Computed values

crystal & space group & system & theory & result \\
\hline
Ag$_2$HgSiS$_4$ & Pmn2$_1$ & In replacing Hg, site fraction 1/4 & r²SCAN & calculated widest band gap in the vicinity of the Fermi level 0.757 eV; calculated electronic gap between occupied and empty levels 0.000 eV \\
Pd$_2$Ni & Immm & - & MEAM (force field) & average volume per atom 13.7 Å^3/atom \\